formula & case & method & mean total intrinsic atomic orbital (IAO) charge of the outer-shell waters [e] \\
\hline
water-solvated [W(OH)₄(H₂O)₂] complex & triplet state, octahedral geometry & ωB97M-V/SMD//B3LYP-D4 with 12 explicit outer waters & -0.03 \\